First-principles data

Compound; Symmetry; Case; Method; Remark; Result
SnS2; #164; 1T, uniaxial stress, tensile along [0001], other stress components fully relaxed; optB88-vdW; -; "true tensile stress (at 1% tensile strain) 0.25 GPa; true tensile stress (at 2.5% tensile strain) 0.57 GPa; true tensile stress (at 5% tensile strain) 0.95 GPa; true tensile stress (at 7.5% tensile strain) 1.23 GPa; true tensile stress (at 10% tensile strain) 1.36 GPa; true tensile stress (at 12.5% tensile strain) 1.45 GPa"
β-Si3N4; #176; Pb_Si, charge state 0, defect concentration 1×10²⁰ cm⁻³, orientational average; HSE06 (partly with r2SCAN force constants) + T-matrix and Boltzmann transport; "the same calculation in r2SCAN missed its lab check; this method makes the pure crystal's conductivity far too high; a defect's relative effect may be much too large"; reduction of the lattice thermal conductivity at 300 K 74 %
Si-I; -; In_Si–O_i pair, net spin moment: 1 μB for charge 0, 0 μB for charge -1; DFT (r2SCAN); "the pair isn't bound at some charges; from an extrapolated curve; such values missed their lab check"; relaxation energy (charge 0, from the geometry of charge -1) 0.17 eV
interstitial C at the asymmetric 35.4° grain boundary (1 -4 1)/(-11 -4 5) (Σ27) in fcc Ir; -; site ranked 76 of 148 from the most stable by a learned potential, 1.06 solute atoms per nm²; LAK + Landauer transport; "the same calculation in r2SCAN missed its lab check on pure metals' clean boundaries; the solute changed the boundary's structure"; "specific resistance added to the clean boundary's 0.056 fΩ m²; specific resistance 0.705 fΩ m²; mean electron reflection probability (incident from the (1 -4 1) grain) 58.9 %; mean electron reflection probability (incident from the (-11 -4 5) grain) 58.2 %; Landauer conductance per area 0.8302 ×10¹⁵ S/m²"
the reaction SiH4* + F* → SiH3* + HF* on Si-terminated C54-TiSi2(111) precovered with 15.4 F per nm²; -; 1.36 nm² cell; harmonic transition-state theory on r2SCAN+rVV10//rev-vdW-DF2; "the same calculation in rev-vdW-DF2 missed its lab check on clean surfaces' barriers; the surface itself rearranges; the layer rearranges into a lower form than its reference; the layer has a lower arrangement that the search missed; may include a further rebuilding of the surface; the products may have a lower form, or attract; a lower path may have been missed; may be too fast, as any rise to the separated fragments isn't counted"; log10 of the backward rate constant in s⁻¹ (300 °C, per site at unit coverages) 13.1
Ge4Se3S; #2; Ti_Ge, ordered alloy, Wyckoff site 2i with 1 S and 2 Se neighbors at an average distance of 2.53 Å, chemical potentials of the pure elements; hybrid DFT (HSE06); "a hybrid suits this metal reservoir poorly; not checked against measurements"; "formation energy with Fermi level in mid gap -1.59 eV; most stable charge with Fermi level in mid gap 0.00 e; formation energy with Fermi level at valence band top (charge +1) -2.21 eV; formation energy with Fermi level at valence band top (charge 0) -1.59 eV; formation energy with Fermi level at valence band top (charge -2) 1.20 eV"
gas-phase dissociation PtCpMe3 → PtCpMe2 + CH3; -; -; ωB97M-V//ωB97X-D3(BJ); not checked against measurements; bond dissociation energy at 0 K 2.21 eV
adsorbed cobalt cluster of 2 atoms on clean α-MoO3(010); -; lowest-energy 3D or upright configuration; r2SCAN+rVV10; "may include a change of the surface itself; an atom lies within the surface"; "shortest Co-Co distance within the cluster 2.89 Å; shortest distance to a surface O atom 1.83 Å; net Bader charge on the cluster 2.11 e; net Hirshfeld spin moment on the cluster 2.9 μB; adhesion energy against the free cluster frozen in this shape (positive if bound) 6.69 eV"
Si4O5N2 on (001)-oriented Si; -; Si dangling bond (backed by three Si, a centre of the Pb family) with added SH near the interface, in the silicon, 0.9 Å away from interface 1; HISS; "one site in one model; the site was built around H, so may be tight; a lower structure may be missing; not checked against measurements"; "binding energy (positive if bound) relative to a free SH radical (charge 0 before and after) 1.11 eV; binding energy (positive if bound) relative to a free SH radical (Fermi level at the VBM of Si) 1.11 eV; binding energy (positive if bound) relative to a free SH radical (Fermi level at mid-gap of Si) 1.11 eV; binding energy (positive if bound) relative to a free SH radical (Fermi level at the CBM of Si) 1.11 eV"
In at the Σ11 (113)[1-10] symmetric tilt grain boundary in bcc Mo; -; Mo substitutional site, 2.7 Å off the boundary plane, 1 solute/0.99 nm²; DFT (r2SCAN); this method missed its lab check; segregation energy from a substitutional site in bulk Mo (negative if bound) -0.55 eV
N vacancy in the near-interface region of SiO2 on polar-face Al0.25Ga0.75N; -; 0.7 Å into the Al0.25Ga0.75N from interface 2, the N face, (000-1), of Al0.25Ga0.75N against SiO2, total charge +2, reaction: H in the N vacancy → the vacancy + H on a nearby anion; HISS; "one path at one site in one model; may include a change elsewhere in the stack; not checked against measurements"; forward barrier 1.69 eV
gas-phase dissociation AlBr3(thf) → AlBr3 + THF; -; thf: tetrahydrofuran; CCSD(T)//ωB97X-D3(BJ); not checked against measurements; bond dissociation energy at 0 K 1.59 eV